{"compound": "W_6 on clean α-MoO3(010)", "system": "lowest form found, unreacted with the surface", "method": "r2SCAN+rVV10", "remark": "this method missed its lab check; an atom lies within the surface; rests on an intact structure that is metastable against reacting with the surface", "energy per atom relative to the bulk metal [eV]": 1.79, "binding energy per atom against free atoms (positive if bound) [eV]": 6.56, "energy to split into adsorbed clusters of 3 and 3 atoms [eV]": -1.42}
{"compound": "Al-Ir compound Al3Ir", "space_group": "P6_3/mmc", "system": "interstitial Ir", "method": "PBEsol + transition-state theory with r2SCAN vibrations", "remark": "the same calculation in r2SCAN missed its lab check on diffusion in compounds; a lower path may exist; may depend on the cell's size; may not be converged with the cell's size; the crystal distorts easily, so it may depend on the cell; an unusually large prefactor, for which the harmonic approximation is untested", "log10 of the defect's own diffusion coefficient in cm²/s at 300 °C (along c)": -18.0}
{"compound": "N DB (backed by 2 Si) near the Si(001)/nitrided SiO2 interface", "system": "2.0 Å into the amorphous SiO2 from interface 2", "method": "HSE06", "remark": "one site in one model", "net spin moment (charge state 0) [μB]": 1, "length of the N atom's shortest bond, to Si (charge state 0) [Å]": 1.725, "intrinsic atomic orbital (IAO) charge of the N atom (charge state 0) [e]": -0.80, "largest Hirshfeld spin of one atom, on N (charge state 0) [μB]": 0.74}
{"compound": "Te-doped InP (F-43m, 6.1×10²⁰ cm⁻³, 3.12% of P sites substituted)", "system": "periodic array of neutral dopants, at the undoped r2SCAN+rVV10 lattice, no spin-orbit coupling", "method": "r²SCAN", "remark": "the same calculation in HSE06 missed its lab check", "calculated change in the band gap on doping (between the host-like band edges) [eV]": 0.013}
{"compound": "the aqueous equilibrium [AsO2(OH)2]⁻ + C4H6O6 ⇌ [As(C4H3O6)(OH)3]⁻ + H2O", "system": "ligand, in any protonation state: L-tartrate", "method": "ωB97M-V/SMD//B3LYP-D4 with 12 explicit outer waters plus a DLPNO-CCSD(T) correction found without them", "remark": "not checked against measurements, and ωB97M-V/SMD's mean absolute error on binding constants is 1.8 log units", "log10 of the equilibrium constant at 25 °C": -5.3}
{"compound": "W", "space_group": "Im-3m", "system": "Br interstitial, most stable site, Br next to 5 W, host W displaced off the lattice sites, Br taken from HBr with release of H2", "method": "RPBE on rescaled r2SCAN geometries", "remark": "not checked against measurements; the small cell strains the interstitial, raising its energy", "solution energy (without zero-point energy) [eV]": 11.61, "solution energy (with zero-point energy from r2SCAN) [eV]": 11.65}
{"compound": "Ru(0001) whose terrace holds 6.0 Cl atoms per nm²", "system": "etch step *RuO + *Cl → RuOCl(g) (the Ru is an adatom, and takes Cl from the terrace), 1.01 nm² cell", "method": "r2SCAN+rVV10", "remark": "not checked against measurements; a structure isn't fully relaxed; other bonds change too; the open-shell product is less sure; the product is barely a minimum", "desorption energy of the gaseous product [eV]": 4.25}
{"compound": "cubic GaAs", "system": "Cu dopant on a Ga site, in its lowest form at each charge", "method": "HSE06", "remark": "a charge isn't stable at this strain", "change in formation energy at +2% biaxial strain in the (001) plane in the most favourable orientation (charge 0) [meV]": -30}
{"compound": "3C-SiC", "space_group": "F-43m", "system": "H migration by the interstitial mechanism, path: the lowest for long-range travel, charge +1", "method": "r²SCAN", "remark": "not checked against measurements", "lowest principal value of the saddle's elastic dipole less the ground state's orientation average (positive if it expands the crystal) [eV]": -6.5, "middle principal value of the saddle's elastic dipole less the ground state's orientation average (positive if it expands the crystal) [eV]": 1.3, "highest principal value of the saddle's elastic dipole less the ground state's orientation average (positive if it expands the crystal) [eV]": 1.6}
{"compound": "the reaction Mo(CH3C(CH2)(CH3)N)((CH3)3CN)* → Mo((CH3)3CN)* + CH3C(CH2)(CH3)N* on Mo(110)", "method": "RPBE//rev-vdW-DF2", "remark": "this method puts whole depositions too far uphill; a ligand is bound by another atom than usual; a bond is so stretched that an adsorbate may be little more than its pieces", "reaction energy (each species adsorbed separately) [eV]": -0.11}
{"compound": "β-Si3N4(0001) termination carrying 6.0 NH2 + 6.0 NH per nm²", "system": "Cl atom (bonded to Hf) of intact adsorbed HfCl4, coverage 0.67 per nm²", "method": "r2SCAN on r2SCAN+rVV10 geometries", "Bader charge of Cl (ground state) [e]": -0.62, "Bader charge of Cl (with the core hole, counting its charge) [e]": 0.09, "adsorbate's gain of Bader electrons with the core hole (which overstates the charge transfer)": 0.15}
{"compound": "Li-Ir-Al compound LiIrAl2", "space_group": "Fm-3m", "method": "r2SCAN + Boltzmann transport", "remark": "this method missed its lab check", "electron mean free path at 295 K, as ρλ over the phonon-limited resistivity [nm]": 8.69, "current-weighted electron mean free path at 295 K [nm]": 10.1}
{"compound": "stepped Ir(211) with one Ir atom at a depth of 0.7 Å replaced by Mg", "method": "RPBE on rescaled rev-vdW-DF2 geometries", "remark": "the same calculation in rev-vdW-DF2 missed its lab check on pure metals", "substitution energy (Mg taken from solid Mg, Ir returned to solid Ir) [eV]": -1.44, "segregation energy (from the like site 4.6 Å deep, negative if this site is favored) [eV]": -0.95}
{"compound": "S-doped InAs (F-43m, 5.6×10²⁰ cm⁻³, 3.12% of As sites substituted)", "system": "periodic array of neutral dopants, at the undoped r2SCAN+rVV10 lattice, no spin-orbit coupling", "method": "HSE06 on r2SCAN geometries", "remark": "not checked against measurements", "shift of the valence band edge on doping (aligned at the host's cores) [eV]": -0.076, "spectral weight kept by the valence band edge [%]": 97, "share of the valence band edge on S [%]": 1.1, "shift of the conduction band edge on doping (aligned at the host's cores) [eV]": -0.132, "spectral weight kept by the conduction band edge [%]": 98, "share of the conduction band edge on S [%]": 1.5}
{"compound": "clean (100) surface of TiN", "system": "tricarbonyl(trimethylenemethane)ruthenium adsorbed on a full inhibitor layer of butylamine (bound by BuNH2 → C4H10N* + ½ H2; 5.6 per nm²), less one molecule per cell,, 1.78 nm² cell", "method": "rev-vdW-DF2//r2SCAN+rVV10", "remark": "not checked against measurements; its electronic state is in doubt", "molecular adsorption energy (negative if bound) [eV]": -0.63}
{"compound": "Ru(EtCp)2 adsorbed on amorphous HfO2 with 6.7 OH per nm²", "system": "coverage 0.84 per nm², intact", "method": "ωB97M-V//r2SCAN+rVV10", "remark": "not checked against measurements; one small patch, and a learned potential made the glass", "adsorption energy (negative if bound) [eV]": -1.52}